{"compound": "(001)-oriented polar orthorhombic Hf₀.₅Zr₀.₅O₂ (space group Pca2_1) between short-circuited (110)-oriented tungsten electrodes", "system": "8 cation planes thick, ordered alloy, bcc W strained to fit the film, abrupt single-domain model, polarization counted from cubic fluorite, with 1/2 O added and 1/2 H added for each outermost cation at its top interface, polarized toward the top interface, at the interface that the polarization points toward", "method": "r2SCAN+rVV10", "remark": "not checked against measurements", "height of the film's outermost O atom relative to its last cation plane [Å]": 1.45}
{"compound": "(001)-oriented polar orthorhombic Hf₀.₅Zr₀.₅O₂ (space group Pca2_1) between short-circuited (110)-oriented molybdenum electrodes", "system": "8 cation planes thick, ordered alloy, bcc Mo strained to fit the film, abrupt single-domain model, polarization counted from cubic fluorite, with 1/2 O added and 1/2 H added for each outermost cation at its top interface, polarized away from the top interface, at the interface that the polarization points away from", "method": "r2SCAN+rVV10", "remark": "not checked against measurements", "height of the film's outermost O atom relative to its last cation plane [Å]": 1.81}
{"compound": "(111)-oriented polar orthorhombic Hf₀.₅Zr₀.₅O₂ (space group Pca2_1) between short-circuited (0001)-oriented ruthenium electrodes", "system": "6 cation planes thick, ordered alloy, hcp Ru strained to fit the film, abrupt single-domain model, polarization counted from cubic fluorite, with 1/2 F added for each outermost cation at its top interface, polarized away from the top interface, at the interface that the polarization points away from", "method": "r2SCAN+rVV10", "remark": "not checked against measurements", "height of the film's outermost O atom relative to its last cation plane [Å]": 2.40}